At the DFT (r2SCAN) level, Mn2Fe2Cu (space group P4/nmm) (transition: Néel) shows an energy of the disordered local moment (DLM) state above the ordered state of 241 meV per spin, a local magnetic moment ratio m_disordered/m_ordered of 98 % and a change in pressure from ordered to disordered local moments of 1.1 GPa.